- orthorhombic In2Ga2P3As in Cmm2: r2SCAN Debye temperature from elastic wave velocities 342.1 K
- In2TeSe in P3m1: r2SCAN (remark: doubtful: it includes the strain energy of another functional's geometry) ΔE_f -0.6 eV per atom
- cerussite (PbCO3), (010) surface, 7.9 Å slab: PBE IP 6.8 eV
- (001) monoclinic TiIrSi2 surface in P21/m, 6.0 Å slab: r2SCAN+rVV10 WF 5.0 eV
- BP, O dopant on a P site (OP) in a sheet, 1-in-16 replacement: LDA (remark: doubtful) total spin moment m_s of the cell 0.981 μB
- MgCdSe2 in P3m1, (11-20) surface, 8.6 Å film: AM05 IP 6.1 eV
- orthorhombic Rb2Se3 in Cmc21: HSE06@PBE computed E_g 1.4 eV
- ZrTi4N5 in Immm, (001) surface, 7.6 Å film: PBEsol mean distance to the closest neighbouring atom 2.014 Å, film thickness measured between the outermost atomic centers 6.010 Å, shortest interatomic distance d_min 1.962 Å
- ilmenite-type NiTiO3: PBE a 5.063 Å, lattice constant c 13.82 Å, density ρ 5.020 g cm⁻³, mean distance to the closest neighbouring atom 1.915 Å, average bond length from Ti to its 6 closest atoms 2.002 Å; vs lab value: a = 5.044, c = 13.819 Å (ilmenite), density 5.08 g/cm³
- rhombohedral KNaI2 in R-3m: PBEsol Debye temperature from elastic wave velocities 144.1 K
- monoclinic Au2Ag5PdIn2 in Pm: PBE average DOS within approximately ±0.4 eV of the Fermi level 0.300 states/eV per atom
- C54 RuAl2, neutral Al on the Ru site (AlRu), 24-site supercell, μ_Ru at the Ru-rich limit: SevenNet-0 (machine-learned potential) formation enthalpy 3.2 eV
- rhombohedral Pb2CGe in R3m, N dopant on a C site (NC), 25% N doping: PBEsol a 4.071 Å, lattice constant c 20.83 Å, avg. dopant–NN distance (4 neighbors) 2.397 Å, change in cell volume per atom 0.604 %
- monoclinic TiTaSi4 in C2, As dopant on a Si site (AsSi) (site 1 of 4), 1-in-20 replacement: PBEsol substitutional energy 1.1 eV
- (11-20) trigonal Co2Cu surface in P-3m1, 4.9 Å slab: PBEsol mean distance to the closest neighbouring atom 2.349 Å, film thickness measured between the outermost atomic centers 3.642 Å, shortest interatomic distance d_min 2.312 Å
- trigonal Ga2AlPAs2 in P3m1: PBEsol a 3.958 Å, lattice constant c 9.692 Å